Within DFT (LDA), ZrI4 [P-43m, cubic] ((001) biaxial strain, ε = -2%) (remark: doubtful) is found to have a mean electron mass of 1.72 electron masses.
Bi2FeAlO6 [R3, rhombohedral] ((11-20) biaxial strain, ε = +2.4%) was studied in revTPSS (remark: doubtful), where its mean electron mass equals 4.69 electron masses.
W4S5Se3 [Pm, monoclinic] ((001) biaxial strain, ε = +3%) was studied in GFN1-xTB (tight binding) (remark: doubtful: it relaxed to a cell whose proportions differ from the given one's by over 8%), where its mean electron mass equals 0.58 electron masses.
W3MoS8 [Imm2, orthorhombic] was studied in DFT-r2SCAN (remark: doubtful), where its mean electron mass equals 0.55 electron masses.
4H-SiC [P63mc] (+2% biaxial strain in the (0001) plane, other dimensions held) was studied in DFT (LDA) (remark: doubtful: the result may have an error that comes from the set-up or the analysis), where its mean electron mass equals 0.34 electron masses. In experiments on unstrained SiC (4H, P63mc), the electron mass is 0.36 m_e (conductivity).
Within DFT-PBE, ZnSiN2 [R-3m, rhombohedral] (+3.6% [0001]/[11-20] shear strain) is found to have a mean electron mass of 0.38 electron masses.
Within DFT-PBEsol, GaAl7P8 [R3m, rhombohedral] ((11-20) biaxial strain, ε = +2%) (remark: doubtful) is found to have a mean electron mass of 0.34 electron masses.
Within revPBE, In2Ga4P5As [Cm, monoclinic] is found to have a mean electron mass of 0.12 electron masses.
Ga2AlP3 [I-4m2] (on the lattice of Ga2AlAs3) was studied in DFT (LDA), where its mean electron mass equals 0.09 electron masses.
Hf2N2S [P63/mmc, hexagonal] ((0001) biaxial strain, ε = -4.5%) was studied in DFT-PBE, where its mean electron mass equals 0.38 electron masses.
CdSnO3 [C2/m, monoclinic] ((010) biaxial strain, ε = -1%) was studied in DFT-PBEsol, where its mean electron mass equals 0.13 electron masses.
Within PBE+D3(BJ), Hg2ZnTe3 [C2] is found to have a mean electron mass of 0.24 electron masses.